| Formula | Symmetry | Theory | B_0 (AFQMC) [GPa] | Volume from auxiliary-field quantum Monte Carlo [Å^3/atom] | AFQMC volume correction [%] | observed |
|---|---|---|---|---|---|---|
| NbCsN2 | No. 227 | AFQMC on the volume (with the RPA's size correction) | 107 | 21.84 | -0.6 | - |
| B4C | No. 8 | AFQMC on the volume (with the RPA's size correction) | 237.5 | 7.22 | 0.0 | B4C (R-3m): bulk modulus 234.9 GPa (ceramic, 298 K, ultrasonic) |